First-principles data

crystal & space group & system & functional & remark & result \\
\hline
InGa$_{5}$N$_{6}$ & Cm & neutral vacant N site (Va$_{\mathrm{N}}$) (site 2 of 6), 36-atom supercell & PBEsol & doubtful & cell spin magnetic moment 0.390 μ_B; maximum local spin moment 0.056 μ_B \\
W$_{3}$MoS$_{8}$ & P-6m2 & Sc atom occupying a Mo lattice site (Sc$_{\mathrm{Mo}}$), substituted fraction x = 1/4 & r²SCAN+D3(BJ)-ATM & doubtful: the moment doesn't fit the electron count, so bands are partly filled on this k-mesh & cell spin magnetic moment 1.982 μ_B; maximum local spin moment 0.336 μ_B \\
disilicon dinitride oxide & Cmc2$_{1}$ & B atom occupying a Si lattice site (B$_{\mathrm{Si}}$), substituted fraction x = 1/12 & PW91 & - & cell spin magnetic moment 0.999 μ_B; maximum local spin moment 0.272 μ_B \\
MgZnO2 & R-3m & P substituting for O (next to 3 Mg and 3 Zn), 1 in 16 & PBE & doubtful & cell spin magnetic moment 0.374 μ_B; maximum local spin moment 0.090 μ_B \\
GeSi$_{2}$N$_{4}$ & P2$_{1}$/m & neutral vacant N site (Va$_{\mathrm{N}}$) (site 2 of 4), 28-atom supercell & PBE+D3 & doubtful & cell spin magnetic moment 0.499 μ_B; maximum local spin moment 0.072 μ_B \\
HfSiC2 & R3m & neutral Si vacancy, 28-atom cell & LDA & - & cell spin magnetic moment 0.001 μ_B; maximum local spin moment 0.000 μ_B \\
NaLi$_{3}$S$_{2}$ & Fd-3m & neutral interstitial F atom (F$_{\mathrm{i}}$), 24-atom supercell & revTPSS & - & cell spin magnetic moment 1 μ_B; maximum local spin moment 0.110 μ_B \\
ScSi$_{2}$TaO$_{8}$ & I-4m2 & Al atom occupying a Si lattice site (Al$_{\mathrm{Si}}$) (site 1 of 2), 25% Al doping & PBE & - & cell spin magnetic moment 0.993 μ_B; maximum local spin moment 0.136 μ_B \\
CaS & I4/mmm & neutral H interstitial, under -1.5% of biaxial strain in the (001) plane, 32-atom cell & PBEsol & - & cell spin magnetic moment 1 μ_B; maximum local spin moment 0.376 μ_B \\
rock-salt rubidium fluoride & - & neutral vacant F site (Va$_{\mathrm{F}}$), 32-atom supercell & PBE & - & cell spin magnetic moment 1 μ_B; maximum local spin moment 0.016 μ_B \\
CsRb$_{3}$H$_{4}$ & Pm-3m & Ba atom occupying a Cs lattice site (Ba$_{\mathrm{Cs}}$), substituted fraction x = 1/4 & PBEsol & doubtful & cell spin magnetic moment 0.329 μ_B; maximum local spin moment 0.010 μ_B \\
PbGeSi$_{14}$ & P-42m & Al atom occupying a Si lattice site (Al$_{\mathrm{Si}}$) (site 5 of 5), substituted fraction x = 1/28 & PBEsol & doubtful & cell spin magnetic moment 0.002 μ_B; maximum local spin moment 0.000 μ_B \\
magnesium titanium trioxide & - & As atom occupying an O lattice site (As$_{\mathrm{O}}$) in a sheet, substituted fraction x = 1/18 & r2SCAN & - & cell spin magnetic moment 1 μ_B; maximum local spin moment 0.382 μ_B \\
GaAlN$_{2}$ & P3m1 & neutral vacant Ga site (Va$_{\mathrm{Ga}}$), 36-atom supercell & LDA & doubtful: the moment doesn't fit the electron count, so bands are partly filled on this k-mesh & cell spin magnetic moment 1.223 μ_B; maximum local spin moment 0.360 μ_B \\
In$_{3}$GaN$_{4}$ & P3m1 & neutral vacant N site (Va$_{\mathrm{N}}$) (site 2 of 4), 32-atom supercell & r2SCAN & doubtful & cell spin magnetic moment 0.207 μ_B; maximum local spin moment 0.017 μ_B \\
ferroelectric sodium nitrite & - & Se atom occupying a N lattice site (Se$_{\mathrm{N}}$), substituted fraction x = 1/8 & PBE & - & cell spin magnetic moment 1 μ_B; maximum local spin moment 0.470 μ_B \\
ZrHfO$_{4}$ & P2$_{1}$/m & In atom occupying a Zr lattice site (In$_{\mathrm{Zr}}$), substituted fraction x = 1/4 & PBEsol & - & cell spin magnetic moment 1 μ_B; maximum local spin moment 0.379 μ_B \\
Na3BN2 & P21/c & neutral B interstitial, 24-atom cell & r2SCAN & - & cell spin magnetic moment 1 μ_B; maximum local spin moment 0.162 μ_B \\
zinc-blende aluminium nitride & - & neutral vacant N site (Va$_{\mathrm{N}}$), 54-atom supercell & r2SCAN & doubtful & cell spin magnetic moment 1 μ_B \\
titanium(IV) oxide & P6$_{2}$22 & Br atom occupying an O lattice site (Br$_{\mathrm{O}}$), 16.7% Br doping & r2SCAN & - & cell spin magnetic moment 1 μ_B; maximum local spin moment 0.447 μ_B \\
rutile nickelous fluoride & P4$_{2}$/mnm & neutral vacant F site (Va$_{\mathrm{F}}$), 24-atom supercell & r²SCAN+rVV10 & - & cell spin magnetic moment 1 μ_B; maximum local spin moment 1.698 μ_B \\
Li6SbBi & R-3m & Sn substituting for Bi, under -0.5% of biaxial strain in the (0001) plane ({111} on the underlying cubic axes), 1 in 4 & PBEsol & doubtful & cell spin magnetic moment 0.389 μ_B; maximum local spin moment 0.039 μ_B \\
Mg$_{2}$Zr$_{3}$O$_{8}$ & P6$_{3}$mc & Bi atom occupying a Zr lattice site (Bi$_{\mathrm{Zr}}$), substituted fraction x = 1/6 & r2SCAN & doubtful & cell spin magnetic moment 0.123 μ_B; maximum local spin moment 0.026 μ_B \\
MgNiO2 & R-3m & neutral Mg vacancy, 28-atom cell & PBE+U & - & cell spin magnetic moment 12 μ_B; maximum local spin moment 1.691 μ_B \\
K$_{5}$Cl$_{4}$I & C2/m & neutral vacant Cl site (Va$_{\mathrm{Cl}}$) (site 1 of 2), 30-atom supercell & PBEsol & doubtful & cell spin magnetic moment 1 μ_B \\
Hf3ZrO8 & Amm2 & F substituting for O (site 2 of 6), 1 in 16 & PBEsol & - & cell spin magnetic moment 0.999 μ_B; maximum local spin moment 0.282 μ_B \\
altaite (lead monotelluride) & - & Sb atom occupying a Pb lattice site (Sb$_{\mathrm{Pb}}$), 12.5% Sb doping & HSE06 & doubtful & cell spin magnetic moment 0.000 μ_B; maximum local spin moment 0.000 μ_B \\
M-type yttrium orthotantalate & - & Ca atom occupying an Y lattice site (Ca$_{\mathrm{Y}}$), substituted fraction x = 1/4 & r2SCAN & - & cell spin magnetic moment 0.934 μ_B; maximum local spin moment 0.116 μ_B \\
Mg4GeSiO8 & P3m1 & neutral Mg vacancy (site 1 of 2), 28-atom cell & r²SCAN+D3(BJ) & - & cell spin magnetic moment 2 μ_B; maximum local spin moment 0.357 μ_B \\
CaF2 & Fm-3m & neutral F vacancy, 24-atom cell & WC & doubtful & cell spin magnetic moment 0.000 μ_B; maximum local spin moment 0.000 μ_B \\
Ge$_{3}$Si$_{3}$N$_{8}$ & R3 & Se atom occupying a N lattice site (Se$_{\mathrm{N}}$) (next to 3 Ge), substituted fraction x = 1/16 & PBEsol+D3(BJ) & doubtful & cell spin magnetic moment 0.348 μ_B; maximum local spin moment 0.038 μ_B \\
InAl$_{5}$N$_{6}$ & R3 & neutral vacant Al site (Va$_{\mathrm{Al}}$) (site 1 of 3), 24-atom supercell & LDA & - & cell spin magnetic moment 3 μ_B; maximum local spin moment 0.765 μ_B \\